rhombohedral HfSiO4 (space group R-3m), cell parameters taken from GeSiO4
functional: DFT-PBE
mean distance to the nearest neighbour: 1.658 Å
mean distance from the Hf site to its 4 nearest neighbours: 1.803 Å

rhombohedral TlBiSe2 (space group R-3m), cell parameters taken from TlBiS2
functional: DFT-PBEsol
mean distance to the nearest neighbour: 2.934 Å
mean distance from the Se site to its 6 nearest neighbours: 2.974 Å

tetragonal CoCu2Al (space group P4/mmm), cell parameters taken from RuCu2Al
functional: DFT-PBE
mean distance to the nearest neighbour: 2.560 Å
mean distance from the Co site to its 14 nearest neighbours: 2.727 Å

BiGaO3 (space group R-3c), on the lattice of InGaO3
functional: DFT-PBE
mean distance to the nearest neighbour: 2.025 Å
mean distance from the Bi site to its 3 nearest neighbours: 2.311 Å

orthorhombic GaAl3As4 (space group Amm2), (100) biaxial strain, ε∥ = +2.4%, ε⊥ = 0
functional: DFT-PBEsol
mean distance to the nearest neighbour: 2.488 Å
shortest distance from As to its first shell of neighbours: 2.487 Å
longest distance from As to its first shell of neighbours: 2.510 Å

orthorhombic Sn2HfTiO6 (space group Amm2), cell parameters taken from Pb2HfTiO6
functional: DFT-r2SCAN
mean distance to the nearest neighbour: 1.971 Å
mean distance from the Sn site to its 5 nearest neighbours: 2.457 Å

rhombohedral InAlAsSb (space group R3m), cell parameters taken from InGaAsSb
functional: DFT-PBE
mean distance to the nearest neighbour: 2.586 Å
mean distance from the Al site to its 4 nearest neighbours: 2.638 Å

trigonal MgZn3O4 (space group P3m1), (11-20) biaxial strain, ε∥ = +2.4%, ε⊥ = 0
functional: DFT-PBEsol
mean distance to the nearest neighbour: 2.000 Å
shortest distance from Mg to its first shell of neighbours: 1.990 Å
longest distance from Mg to its first shell of neighbours: 2.026 Å

rhombohedral FeCO3 (space group R-3c), cell parameters taken from CoCO3
functional: DFT-PBEsol
mean distance to the nearest neighbour: 1.445 Å
mean distance from the Fe site to its 6 nearest neighbours: 2.069 Å

HfTaSe4, 2D sheet, +1.5% equibiaxial in-plane strain
functional: DFT-PBE
mean distance to the nearest neighbour: 2.639 Å
height between the outermost atoms: 3.213 Å
shortest distance from Hf to its first shell of neighbours: 2.683 Å
longest distance from Hf to its first shell of neighbours: 2.691 Å

trigonal HfZrNbN3 (space group P3m1), (0001) biaxial strain, ε∥ = +1.5%, ε⊥ = 0
functional: DFT-PBE
mean distance to the nearest neighbour: 2.261 Å
shortest distance from N to its first shell of neighbours: 2.249 Å
longest distance from N to its first shell of neighbours: 2.347 Å

hexagonal HgGeN2 (space group P-6m2), cell parameters taken from HgSiN2
functional: PBE+D3(BJ)
mean distance to the nearest neighbour: 1.980 Å
mean distance from the Ge site to its 3 nearest neighbours: 1.980 Å